Simulation summary

Compound; Space group; Method; Result
FePt₃; C2/m, monoclinic; r2SCAN; "electron occupation of the 3d subshell per iron atom 6.4; centre of gravity of the occupied Fe 3d states with respect to the Fermi energy -3.78 eV; electron occupation of the 5d subshell per platinum atom 9.0; centre of gravity of the occupied Pt 5d states with respect to the Fermi energy -3.60 eV"
La4NiBi2; I4/mmm; r2SCAN+rVV10; "electron occupation of the 5d subshell per lanthanum atom 2.2; centre of gravity of the occupied La 5d states with respect to the Fermi energy -2.12 eV; electron occupation of the 4f subshell per lanthanum atom 0.2; centre of gravity of the occupied La 4f states with respect to the Fermi energy -1.76 eV; electron occupation of the 3d subshell per nickel atom 8.7; centre of gravity of the occupied Ni 3d states with respect to the Fermi energy -3.15 eV"
Sr₃Mg₂Sn₉; Immm, orthorhombic; r2SCAN; "electron occupation of the 5s subshell per tin atom 1.7; centre of gravity of the occupied Sn 5s states with respect to the Fermi energy -7.24 eV; electron occupation of the 5p subshell per tin atom 3.0; centre of gravity of the occupied Sn 5p states with respect to the Fermi energy -2.87 eV"
FePd₃Cu₂; P4/mmm, tetragonal; r2SCAN; "electron occupation of the 3d subshell per iron atom 6.4; centre of gravity of the occupied Fe 3d states with respect to the Fermi energy -3.98 eV; electron occupation of the 4d subshell per palladium atom 9.4; centre of gravity of the occupied Pd 4d states with respect to the Fermi energy -3.14 eV; electron occupation of the 3d subshell per copper atom 9.8; centre of gravity of the occupied Cu 3d states with respect to the Fermi energy -2.20 eV"
Ag₂MnSiSe₄; Pmn2₁, orthorhombic; r2SCAN+rVV10; "electron occupation of the 4d subshell per silver atom 9.9; occupied Ag 4d band center relative to the valence band maximum -3.37 eV; electron occupation of the 3d subshell per manganese atom 5.3; occupied Mn 3d band center relative to the valence band maximum -3.05 eV; electron occupation of the 3p subshell per silicon atom 2.3; electron occupation of the 4p subshell per selenium atom 4.8"
CsKHg₂Sb₂; P3̄m1, trigonal; r2SCAN+rVV10; "electron occupation of the 5p subshell per cesium atom 6.0; centre of gravity of the occupied Cs 5p states with respect to the Fermi energy -9.45 eV; electron occupation of the 3p subshell per potassium atom 6.0; centre of gravity of the occupied K 3p states with respect to the Fermi energy -14.63 eV; electron occupation of the 5d subshell per mercury atom 9.9; centre of gravity of the occupied Hg 5d states with respect to the Fermi energy -7.53 eV"
Na₅HgF₈; I4̄, tetragonal; r2SCAN; "electron occupation of the 5d subshell per mercury atom 9.6; occupied Hg 5d band center relative to the valence band maximum -4.69 eV; electron occupation of the 2p subshell per fluorine atom 5.7; occupied F 2p band center relative to the valence band maximum -1.32 eV"
PdCu₄; P4₂/m, tetragonal; r2SCAN; "electron occupation of the 4d subshell per palladium atom 9.5; centre of gravity of the occupied Pd 4d states with respect to the Fermi energy -3.11 eV; electron occupation of the 3d subshell per copper atom 9.8; centre of gravity of the occupied Cu 3d states with respect to the Fermi energy -2.71 eV"
BaNiIr2; R3m; r2SCAN; "electron occupation of the 5p subshell per barium atom 6.0; centre of gravity of the occupied Ba 5p states with respect to the Fermi energy -13.36 eV; electron occupation of the 3d subshell per nickel atom 8.8; centre of gravity of the occupied Ni 3d states with respect to the Fermi energy -1.58 eV; electron occupation of the 5d subshell per iridium atom 8.0; centre of gravity of the occupied Ir 5d states with respect to the Fermi energy -2.96 eV"
Cs₃Cu₂Cl₅; Pnma, orthorhombic; r2SCAN+rVV10; "electron occupation of the 5p subshell per cesium atom 6.0; occupied Cs 5p band center relative to the valence band maximum -8.25 eV; electron occupation of the 3d subshell per copper atom 9.8; occupied Cu 3d band center relative to the valence band maximum -0.89 eV; electron occupation of the 3p subshell per chlorine atom 5.7; occupied Cl 3p band center relative to the valence band maximum -3.57 eV"
Hf₂RhPt₉; P4/mmm, tetragonal; r2SCAN; "electron occupation of the 5d subshell per hafnium atom 2.9; centre of gravity of the occupied Hf 5d states with respect to the Fermi energy -4.01 eV; electron occupation of the 4d subshell per rhodium atom 8.2; centre of gravity of the occupied Rh 4d states with respect to the Fermi energy -2.38 eV; electron occupation of the 5d subshell per platinum atom 8.9; centre of gravity of the occupied Pt 5d states with respect to the Fermi energy -3.65 eV"
ScCoZn₂; Cmcm, orthorhombic; r2SCAN; "electron occupation of the 3d subshell per scandium atom 2.2; centre of gravity of the occupied Sc 3d states with respect to the Fermi energy -1.99 eV; electron occupation of the 3d subshell per cobalt atom 8.1; centre of gravity of the occupied Co 3d states with respect to the Fermi energy -1.92 eV; electron occupation of the 3d subshell per zinc atom 10; centre of gravity of the occupied Zn 3d states with respect to the Fermi energy -7.34 eV"
La₂Rh₄BiAs₃; P4̄m2, tetragonal; r2SCAN; "electron occupation of the 5d subshell per lanthanum atom 2.1; centre of gravity of the occupied La 5d states with respect to the Fermi energy -2.63 eV; electron occupation of the 4f subshell per lanthanum atom 0.2; centre of gravity of the occupied La 4f states with respect to the Fermi energy -1.91 eV; electron occupation of the 4d subshell per rhodium atom 8.4; centre of gravity of the occupied Rh 4d states with respect to the Fermi energy -2.66 eV"
YZr₂B₆; P6/mmm, hexagonal; r2SCAN; "electron occupation of the 4d subshell per yttrium atom 2.2; centre of gravity of the occupied Y 4d states with respect to the Fermi energy -3.22 eV; electron occupation of the 4d subshell per zirconium atom 2.9; centre of gravity of the occupied Zr 4d states with respect to the Fermi energy -2.76 eV; electron occupation of the 2p subshell per boron atom 2.5; centre of gravity of the occupied B 2p states with respect to the Fermi energy -3.71 eV"
KCuCdS₂; P2/c, monoclinic; r2SCAN+rVV10; "electron occupation of the 3p subshell per sulfur atom 5.1; occupied S 3p band center relative to the valence band maximum -2.41 eV"
BaTeSe; C2, monoclinic; r2SCAN+rVV10; "electron occupation of the 4p subshell per selenium atom 4.9; occupied Se 4p band center relative to the valence band maximum -1.98 eV"